First-principles data

optB88-vdW//rev-vdW-DF2 run on conversion of adsorbed CH3OH and adsorbed chlorine into adsorbed CH3O and adsorbed HCl on W(110) (remark: not checked against measurements) finished: ΔEr (each adsorbed species calculated separately) = 0.86 eV
optB88-vdW//rev-vdW-DF2 run on the reaction SiF3CH3* → CH3* + SiF3* on Si-terminated MnP-type RhSi(011) (axes b < a < c) (remark: not checked against measurements) finished: ΔEr (each adsorbed species calculated separately) = -0.75 eV
rev-vdW-DF2 run on the reaction SiHOC(CH3)(CHC(CH3)(O))* → acac* + SiH* on Rh(211), acac: acetylacetonate (remark: not checked against measurements; a bond is so stretched that an adsorbate may be little more than its pieces) finished: ΔEr (each adsorbed species calculated separately) = -0.43 eV
r2SCAN+rVV10//rev-vdW-DF2 run on conversion of adsorbed CHC(C)O and adsorbed oxygen into adsorbed CC(C)O and adsorbed OH on Ru(10-15) (remark: not checked against measurements) finished: ΔEr (each adsorbed species calculated separately) = 0.41 eV
optB88-vdW//rev-vdW-DF2 run on CHC(CH)CH* → CHCCH* + CH* on the Si-terminated (10-11) surface of hexagonal MoSi2 (remark: not checked against measurements) finished: ΔEr (each adsorbed species calculated separately) = 0.08 eV
optB88-vdW//rev-vdW-DF2 run on Mo(OH)* dissociation to MoO* + H* at the (321) surface of molybdenum (remark: this method puts whole depositions too far uphill) finished: ΔEr (each adsorbed species calculated separately) = -1.20 eV
RPBE//rev-vdW-DF2 run on surface reaction Ta(CH2)(CH3)2Cl2* → Ta(CH3)2Cl2* + CH2* on the N termination of ε-phase TaN(10-11) (remark: this method puts whole depositions too far uphill) finished: ΔEr (each adsorbed species calculated separately) = -0.43 eV
r2SCAN+rVV10 run on clean (100) surface of TiN, reaction OctSH → C8H17S* + H* (by S-H scission, on the surface's metal atoms; OctSH = 1-octanethiol), in-plane cell area 1.78 nm² (remark: not checked against measurements) finished: annealed-surface reaction energy, separated reactants to adsorbed products = -1.97 eV
rev-vdW-DF2//r2SCAN+rVV10 run on dried amorphous SiO2, with strained, exposed Si and 1.4 free OH per nm², reaction PCl3 → PCl2* + Cl* (opening one of the surface's Si-O bonds), 1.45 nm² cell (remark: not checked against measurements; one patch of a glass that a learned potential made; the slab has a lower form) finished: reaction energy with the products still adsorbed, referenced to the separated reactants = -1.42 eV
RPBE//rev-vdW-DF2 run on the reaction cyclo[CH(SiI2)CHCHCHCH]* → (Cp)* + SiI2* on Si-terminated TiSi(210) (axes b < c < a) (remark: not checked against measurements; a bond is so stretched that an adsorbate may be little more than its pieces) finished: ΔEr (each adsorbed species calculated separately) = -0.63 eV
r2SCAN+rVV10//rev-vdW-DF2 run on dissociation of adsorbed cyclo[C(CH3)CH2CH2CH2CH] into cyclo[C(CH3)CH2CH2CHCH]* and H* on Ir(111) (remark: not checked against measurements) finished: ΔEr (each adsorbed species calculated separately) = -0.42 eV
rev-vdW-DF2//r2SCAN+rVV10 run on H-terminated Si(001)-(2×1) apart from the reaction site, with one subsurface C atom directly below the reaction site, reaction Cl* + H* → HCl(g) (recombinative desorption) at the two atoms of one dimer (Si-Cl and Si-H), in-plane supercell area 2.36 nm² (remark: not checked against measurements) finished: reaction energy including product desorption = 2.90 eV, ΔE_rxn (adsorbed products, before desorption) = 2.62 eV, E_des (product) = 0.28 eV
rev-vdW-DF2//r2SCAN+rVV10 run on OH-terminated wz-CoO(0001), 5.7 bridge-bonded OH per nm², a model for cobalt's native oxide, reaction O-H* + MoOF4 → O-MoF4(OH)*, in-plane cell area 1.40 nm² (remark: not checked against measurements; its electronic state is in doubt; other bonds change too; this method nearly closes the oxide's gap) finished: annealed-surface reaction energy, separated reactants to adsorbed products = -1.51 eV
optB88-vdW//rev-vdW-DF2 run on AlBr2I(ads) → AlBrI(ads) + Br(ads) on Al-terminated Al3Ta(110) (remark: this method puts whole depositions too far uphill) finished: ΔEr (each adsorbed species calculated separately) = 0.33 eV
ωB97M-V//r2SCAN+rVV10 with a CCSD(T) cluster correction run on H-covered Si(001)-2×1, with its top two layers of Ge, reaction H* + H* → H2(g) (recombinative desorption; both atoms leave one Ge atom) with both atoms from the first of two neighbouring top atoms that aren't dimerised (GeH-H and GeH-H), 2.36 nm² cell (remark: not checked against measurements) finished: reaction energy including product desorption = 1.07 eV, ΔE_rxn (adsorbed products, before desorption) = 1.26 eV
optB88-vdW//rev-vdW-DF2 run on the reaction CH3C(N)(O)N* → CH3C(O)N* + N* on Cu(111) (remark: not checked against measurements) finished: ΔEr (each adsorbed species calculated separately) = -1.19 eV
r2SCAN on r2SCAN+rVV10 geometries run on amorphous Al3O3N, reaction Al-N + H2O → Al-OH + H-N of one molecule with one Al-N bond, lowest found in a search over such bonds (remark: the same calculation in r2SCAN+rVV10 missed its lab check on reaction energies; a learned potential made the glass; the search is unsure in glasses with a metal; the attacked bond doesn't fully break) finished: ΔrE relative to the infinitely separated molecule and glass, negative if exoergic = -1.02 eV
optB88-vdW//rev-vdW-DF2 run on *N(CH3)2 → *CH3NCH2 + *H on theta-CuAl2(001) (Al-terminated) (remark: not checked against measurements) finished: ΔEr (each adsorbed species calculated separately) = -0.31 eV
RPBE//r2SCAN+rVV10 run on Si(100)-2×1 covered by OH and H (one each per dimer), same-side OH arrangement along the dimer row, reaction O-H* + O-AlCl2* → (O)2AlCl* + HCl (later ligand exchange; following O-H* + AlCl3 → O-AlCl2* + HCl; the grafted Al is bonded to one O and one OH of the surface), in-plane supercell area 1.18 nm² (remark: not checked against measurements) finished: reaction energy including product desorption = 1.07 eV, ΔE_rxn (adsorbed products, before desorption) = 0.89 eV, E_des (product) = 0.18 eV
rev-vdW-DF2 run on the reaction AlF2I* → AlFI* + F* on Al/Ir-terminated IrAl(110) (remark: this method puts whole depositions too far uphill; a pose with a barely broken bond is lower) finished: ΔEr (each adsorbed species calculated separately) = 0.95 eV
r2SCAN+rVV10//rev-vdW-DF2 run on TiF4* + SiH3* → TiF3* + SiH3F* on C54-TiSi2(111) (Si termination) (remark: this method puts whole depositions too far uphill) finished: ΔEr (each adsorbed species calculated separately) = -0.26 eV
optB88-vdW//rev-vdW-DF2 run on conversion of adsorbed NH3 and adsorbed iodine into adsorbed NH2 and adsorbed HI on Co(0001) (remark: not checked against measurements) finished: ΔEr (each adsorbed species calculated separately) = 2.01 eV
PBE0-D3(BJ) on r2SCAN+rVV10 geometries run on BPSG (Si28B6P4O75 model, Si:B:P = 14:3:2), reaction Si-O + HF → Si-F + H-O of one molecule with one Si-O bond, local geometry of one site selected for a low transition state: Si–O 1.6 Å, Si–O–Si 138°, 4 O nearest neighbours at the attacked Si, 2 Si at the leaving O (remark: the same calculation in r2SCAN+rVV10 missed its lab check on reaction energies; the glass is a bond-switching model) finished: ΔrE relative to the infinitely separated molecule and glass, negative if exoergic = -0.18 eV
rev-vdW-DF2//r2SCAN+rVV10 run on hydroxylated m-ZrO2(-111) surface (4.5 bridging OH/nm²), reaction [C4H9O]* + Ru(tmm)(CO)3 → [C4H9O]Ru(tmm)(CO)2* + CO (Ru(tmm)(CO)3 = tricarbonyl(trimethylenemethane)ruthenium) at a full inhibitor layer of butanal (bound by butanal + H* → C4H9O*; 3.0 per nm²), less one molecule per cell,, in-plane cell area 1.33 nm² (remark: not checked against measurements) finished: reaction energy with the products still adsorbed, referenced to the separated reactants = 0.79 eV
RPBE//rev-vdW-DF2 run on elementary step Mo(HCl)NCl3* → MoNCl3* + HCl* on the Mo/N termination of β-Mo2N(001) (remark: this method puts whole depositions too far uphill) finished: ΔEr (each adsorbed species calculated separately) = -0.23 eV
rev-vdW-DF2//r2SCAN+rVV10 run on clean Ge(001)-(2×1), reaction Ga (adatom) + Ge (top layer) → Ga (top layer) + Ge (adatom) (an adatom's exchange into the top layer), in-plane supercell area 2.56 nm² (remark: not checked against measurements) finished: reaction energy = 0.37 eV
r2SCAN+rVV10//rev-vdW-DF2 run on surface reaction CHNH* → CNH* + H* on the Al-terminated γ-TiAl(110) surface (remark: not checked against measurements; the slab's lower magnetic state isn't used) finished: ΔEr (each adsorbed species calculated separately) = -0.39 eV
rev-vdW-DF2//r2SCAN+rVV10 run on AlN(0001) slab in which three of every four top aluminum atoms carry NH2 and the fourth carries NH3, reaction N-H* + Ru(EtCp)(NC4H4) → N-Ru(EtCp)* + pyrrole (Ru(EtCp)(NC4H4) = (ethylcyclopentadienyl)(pyrrolyl)ruthenium), in-plane cell area 1.00 nm² (remark: not checked against measurements; the polar slab has an unscreened field) finished: overall energy change from isolated reactants to isolated products (with annealing of the surface) = 0.88 eV
optB88-vdW//rev-vdW-DF2 run on surface decomposition of SiBr2Cl* to SiBr2* + Cl* on the Si termination of tetragonal-phase WSi2(112) (remark: not checked against measurements) finished: ΔEr (each adsorbed species calculated separately) = -0.38 eV
RPBE//rev-vdW-DF2 run on conversion of adsorbed CH3C(O)NCH2 and adsorbed oxygen into adsorbed CH3C(O)NCH and adsorbed OH on Ni(111) (remark: not checked against measurements) finished: ΔEr (each adsorbed species calculated separately) = 0.37 eV
r2SCAN+rVV10 run on amorphous HfO2 with 6.7 OH per nm², reaction O-H* + Hf(MeCp)2Me(OMe) → O-Hf(MeCp)2(OMe)* + CH4 (Hf(MeCp)2Me(OMe) = methoxo(methyl)bis(methylcyclopentadienyl)hafnium) at a full inhibitor layer of butylphosphonic acid (bound by BuPO3H2 + OH* → PC4H10O3* + H2O; 3.3 per nm²), 1.19 nm² cell (remark: not checked against measurements; a spectator ligand has slipped on or left its metal; one patch of a glass that a learned potential made; the separated products may be too high) finished: reaction energy including product desorption, relative to the separated reactants = -0.18 eV
RPBE//rev-vdW-DF2 run on reaction Co(iPr-amd)* → Co* + iPr-amd* on Co/Si-terminated CoSi(100), iPr-amd: N,N'-diisopropylacetamidinate (remark: this method puts whole depositions too far uphill) finished: ΔEr (each adsorbed species calculated separately) = 0.13 eV